Zr in place of Hf at the (011) twin boundary in m-HfO<sub>2</sub>, Hf-site substitutional, d = 3.6 Å from the boundary plane, q = 0, 1 solute per 1.13 nm² of boundary area
functional: r2SCAN
remark: not checked against measurements
segregation energy relative to a substitutional site in bulk HfO<sub>2</sub> (negative = favorable segregation): -0.02 eV